[DFT-r2SCAN] Mg₃PdIr₂ (space group Cmmm): formation energy per atom = -0.46 eV/atom
[DFT-PBEsol] MgRbAsBr₅Cl (space group P1): shear modulus (VRH average) = 6.20 GPa, Hill-averaged Young's modulus = 16.28 GPa, highest Γ-point phonon frequency of the simulation cell = 285.5 cm-1, energy relative to the composition-weighted average of RbMgAsCl₆ and RbMgAsBr₆ in their P312 forms = -0.247 meV atom⁻¹, Voigt-Reuss-Hill Poisson ratio ν_VRH = 0.314, longitudinal wave velocity of the polycrystalline aggregate = 2.587 km s⁻¹
[MACE-MPA-0 (machine-learned potential)] IrSr₂ (space group Fm-3m): atomic volume = 32.7 Å³ per atom
[DFT-PBEsol] ordered GeS₀.₂Se₀.₆Te₀.₂ (space group R3m), pressure: 6 GPa (remark: without LO-TO splitting): maximum zone-center phonon frequency (no LO-TO splitting) = 248 cm-1
[DFT-r2SCAN] La₃Te₂S (space group P-3m1), pressure: 4 GPa: room-temperature resistivity = 36.6 μΩ·cm
[DFT-PBEsol] CuZnBa₄O₆ (space group C2/m): atomic volume = 16.9 Å³ per atom
[DFT (LDA)] Ga₂V₃HfN₂ (space group P3m1) (remark: doubtful: it includes the strain energy of another functional's geometry): formation energy per atom = -1.04 eV/atom
[PET-MAD-S 1.6 (machine-learned potential)] calcium fluorobromide (CaBrF) (space group F-43m): atomic volume = 22.3 Å³ per atom
[DFT-r2SCAN] BaMgIn3 (space group I-4m2), -0.5% biaxial strain in the (001) plane: lattice constant a = 4.814 Å, unit-cell edge length c = 12.64 Å, ρ_calc = 5.735 g cm⁻³, mean nearest-neighbour distance = 3.074 Å, minimum distance from Ba to its nearest neighbors = 3.696 Å, d_max from Ba to its first coordination shell = 3.973 Å
[PET-OMat-S+D3(BJ) (machine-learned potential)] Hg₂MgCl₆ (space group C2/m): shear modulus (VRH average) = 6.49 GPa, Hill-averaged Young's modulus = 17.64 GPa, Voigt-Reuss-Hill Poisson ratio ν_VRH = 0.359
[DFT-PBEsol] InSbS4 (space group C2/m): K0 = 26 GPa
[DFT-HSE06] Al₆Pt (space group C2/m): calculated energy band gap = 0.00 eV
[DFT-HSE06] Ir6Zn3ZrAl2 (space group Immm), -1.5% biaxial strain in the (100) plane: atomic volume = 13.9 Å³ per atom
[MS0] PbHgS (space group P3m1): me* = 0.23 m0
[DFT-r2SCAN] Pt3Si2 (space group Cmcm): formation energy per atom = -0.67 eV/atom
[DFT-PBEsol] Ag₂MgSiSe₄ (space group I-4): lowest optical-branch frequency at the BZ center (negative for an imaginary mode) = 19.08 cm-1
[PET-OMat-S (machine-learned potential)] Ba₃Sb₂O₈ (space group R-3m) (remark: without LO-TO splitting): maximum zone-center phonon frequency (no LO-TO splitting) = 749 cm-1
[DFT-r2SCAN] Sr2Ir3Rh (space group R-3m): calculated energy band gap = 0.00 eV
[v2-sregTM] TaW2 (space group Cmmm): calculated energy band gap = 0.00 eV
[DFT-PBEsol] Ta3Li2 (space group I4/mmm): K0 = 66 GPa
[MACE-MPA-0 (machine-learned potential)] AgIn2BiS2 (space group I-4m2): K0 = 46 GPa
[MACE-MPA-0 (machine-learned potential)] MgCd2ZnO4 (space group R3m): single-crystal elastic constant C44 = 16.47 GPa, Voigt-Reuss-Hill Poisson ratio ν_VRH = 0.383, longitudinal wave velocity of the polycrystalline aggregate = 4.972 km s⁻¹, S-wave velocity of the polycrystalline material = 2.167 km s⁻¹, Debye temperature ΘD from the average sound velocity = 298.3 K
[vdW-DF3-opt1] WTaZr₈ (space group P-1) (remark: doubtful: the cell and its end members may not have kept one structure): energy relative to the composition-weighted average of Zr₄W and Zr₄Ta in their I4/m forms = -2.222 meV atom⁻¹
[N12] Ga₂Al₂SiO₈ (space group C2/m): mean clamped-ion dielectric constant = 3.222, mean long-wavelength refractive index = 1.795
[MS0] CuSc₂Si₂ (space group P4/mbm): average DOS within approximately ±0.2 eV of the Fermi level = 0.494 states/eV per atom
[SevenNet-l3i5 (machine-learned potential)] CuAg₂W (space group P4/mmm): single-crystal elastic constant C11 = 274.5 GPa, single-crystal elastic constant C12 = 162.2 GPa, single-crystal elastic constant C13 = 142.4 GPa, single-crystal elastic constant C33 = 273.4 GPa, single-crystal elastic constant C44 = 56.08 GPa
[PET-OMat-S+D3(BJ) (machine-learned potential)] MoW₂S₆ (space group Cm), (001) biaxial strain, ε = -1.2% (remark: without LO-TO splitting): maximum zone-center phonon frequency (no LO-TO splitting) = 441 cm-1
[WC] cubic calcium ferrate(IV): magnetization M = 0.68 μ_B/atom
[PET-OMat-S+D3(BJ) (machine-learned potential)] NbCrSr₂O₆ (space group C2/m), ε_[010] = +3%, uniaxial (remark: not the ground state; without LO-TO splitting): maximum zone-center phonon frequency (no LO-TO splitting) = 799 cm-1
[DFT-PBEsol] Cs₂GeF₂Cl₄ (space group I4/mmm), (001) biaxial strain, ε = +3%: mean clamped-ion dielectric constant = 2.546, mean long-wavelength refractive index = 1.596, signed birefringence (nε − nω) = -0.064
[PET-MAD-S 1.6 (machine-learned potential)] YCaC₄ (space group Cmmm), ε_[001] = +2%, uniaxial: lowest optical-branch frequency at the BZ center (negative for an imaginary mode) = 98.74 cm-1
[HSE06@PBE] WSTe (space group R3m), pressure: 2 GPa: calculated minimum direct band gap = 1.945 eV